Within HSEsol, NiAgCu2In2 [P3m1] is found to have a density of states within about 0.2 eV of the Fermi level of 0.237 states/eV per atom.